DFT results

Compound, Case, Theory, Remark, Result
pristine TiN(100), "reaction C4H10N* → C4H8 + NH2* at a full inhibitor layer of butylamine (bound by BuNH2 → C4H10N* + ½ H2; 5.6 per nm²), supercell area of 1.78 nm²", RPBE//r2SCAN+rVV10, r2SCAN+rVV10 missed its lab check on layers' densities and losses, activation barrier 2.47 eV; reaction energy (to the adsorbed products) 0.00 eV; reaction energy (to the separated products) -0.44 eV; desorption energy of the gaseous product -0.44 eV
a-HfO₂ (6.7 OH/nm²), "reaction C8H11O2Si* + H2O → C8H12O3Si + H* at a full inhibitor layer of trimethoxy(phenyl)silane (bound by SiPh(OMe)3 + H* → SiC8H11O2* + CH4O; 2.5 per nm²), supercell area of 1.19 nm²", r2SCAN+rVV10, this method missed its lab check on layers' densities and losses; a higher saddle may lie on the way; one patch of a glass that a learned potential made, activation barrier (from the adsorbed state) 1.63 eV; transition-state energy (relative to the separated reactants) 0.82 eV
pristine Ru(0001), "reaction Ni(dmap)2 → C10H23N2NiO2* + H* (by C-H scission; Ni(dmap)2 = bis(1-dimethylamino-2-propoxo)nickel), supercell area of 1.57 nm²", RPBE//r2SCAN+rVV10, r2SCAN+rVV10 missed its lab check on barriers; the adsorbed molecule has a nearly broken bond, activation barrier (from the adsorbed state) 0.63 eV
"disordered RuO2 layer on Ru(0001), with 3.8 OH per nm² (a model of ruthenium's native oxide)", "reaction C5H7O2* + H2 → Hacac + H* at a full inhibitor layer of acetylacetone (enol) (bound by Hacac + OH* → C5H7O2* + H2O; 2.5 per nm²), 1.57 nm² cell", optB88-vdW//r2SCAN+rVV10, r2SCAN+rVV10 missed its lab check on layers' densities and losses; its electronic state is in doubt; one patch of a glass that a learned potential made, "activation barrier (from the adsorbed state) 1.34 eV; transition-state energy (relative to the separated reactants) 1.20 eV; reaction energy (from the separated reactants to the adsorbed products) 0.34 eV; reaction energy (from the separated reactants to the separated products) 1.92 eV; reaction energy (from the separated reactants to the separated products, with the surface annealed) 1.35 eV; desorption energy of the gaseous product 1.58 eV"
"amorphous TiO2 with 4.1 OH per nm², carrying the product of O-H* + Mo(NtBu)2(NMe2)2 → O-Mo(NtBu)2(NMe2)* + HNMe2", "reaction Mo(NtBu)2(NMe2)* + H2 → MoH(NtBu)(NHtBu)(NMe2)* (with further changes of bonds), 1.46 nm² cell", optB88-vdW//r2SCAN+rVV10, not checked against measurements; one patch of a glass that a learned potential made; other bonds change too; the precursor's own reaction is doubtful, "activation barrier (from the adsorbed state) 0.69 eV; transition-state energy (relative to the separated reactants) 0.56 eV; reaction energy (from the separated reactants to the adsorbed products, with the surface annealed) -0.85 eV"
(0001) facet of wurtzite-type ZnO bearing 5.6 bridging hydroxyl (OH) groups per square nanometer, "reaction Ru(dmbd)(CO)3 → Ru(dmbd)(CO)2* + CO (Ru(dmbd)(CO)3 = tricarbonyl(2,3-dimethylbutadiene)ruthenium), supercell area of 1.08 nm²", rev-vdW-DF2//r2SCAN+rVV10, "r2SCAN+rVV10 missed its lab check on barriers; a lower, reacted state exists; the polar slab has an unscreened field", activation barrier (from the adsorbed state) 1.33 eV
a-InGaZnO₄ (6.9 OH/nm²), "reaction O-H* + Hf(MeCp)2Me(OMe) → O-Hf(MeCp)2Me* + MeOH (Hf(MeCp)2Me(OMe) = methoxo(methyl)bis(methylcyclopentadienyl)hafnium), supercell area of 1.16 nm²", rev-vdW-DF2//r2SCAN+rVV10, r2SCAN+rVV10 missed its lab check on barriers; one patch of a glass that a learned potential made; the slab has a lower form, activation barrier (from the adsorbed state) 0.54 eV; transition-state energy (relative to the separated reactants) -0.82 eV
pristine Mo(110), "reaction Ru(acac)2(CO)2 → C12H13O6Ru* + H* (by C-H scission; Ru(acac)2(CO)2 = bis(acetylacetonato)dicarbonylruthenium), supercell area of 1.54 nm²", rev-vdW-DF2//r2SCAN+rVV10, r2SCAN+rVV10 missed its lab check on barriers; a lower path may exist; the adsorbed molecule has a nearly broken bond, activation barrier (from the adsorbed state) 0.47 eV
bare C54-TiSi2(001), "reaction Hf(MeCp)2Me(OMe) → C14H19HfO* + H* (by C-H scission; Hf(MeCp)2Me(OMe) = methoxo(methyl)bis(methylcyclopentadienyl)hafnium), 1.57 nm² cell", RPBE//r2SCAN+rVV10, "r2SCAN+rVV10 missed its lab check on barriers; a lower, reacted state exists; the saddle may be that of another motion; the slab has a lower form", activation barrier (from the adsorbed state) 0.51 eV
amorphous Ta₂O₅ with 4.7 OH/nm² after O-H* + Ru(dmpd)2 → O-Ru(dmpd)* + Hdmpd, "reaction Ru(dmpd)* + H2 → RuH* + Hdmpd, supercell area of 1.27 nm²", optB88-vdW//r2SCAN+rVV10, not checked against measurements; one patch of a glass that a learned potential made; the precursor's own reaction is doubtful; the reference surface relaxed to a lower form; the saddle covers only part of the step; the slab has a lower form, activation barrier (from the adsorbed state) 0.23 eV; transition-state energy (relative to the separated reactants) -0.11 eV
amorphous SiO₂ with 4.1 OH nm⁻² after the reaction O-H* + WCl₅ → O-WCl₄* + HCl, "reaction WCl4* + H2 → WHCl3* + HCl, supercell area of 1.45 nm²", rev-vdW-DF2//r2SCAN+rVV10, not checked against measurements; one patch of a glass that a learned potential made; the precursor's own reaction is doubtful; the saddle may be that of another motion; the slab has a lower form, activation barrier (from the adsorbed state) 0.97 eV; transition-state energy (relative to the separated reactants) 0.91 eV
"AlN(0001), with NH2 on three in four of the top Al atoms and NH3 on the rest, carrying the product of Ru(chd)(CO)3 → Ru(chd)(CO)2* + CO", "reaction Ru(chd)(CO)2* + H2 → Ru(chd)(CO)2(H2) (which leaves the surface), supercell area of 1.00 nm²", HSE06-D3(BJ)//r2SCAN+rVV10, not checked against measurements; a barrierless path may exist; the polar slab has an unscreened field; the surface rearranged as it relaxed, activation barrier (from the adsorbed state) 0.46 eV; transition-state energy (relative to the separated reactants) 0.20 eV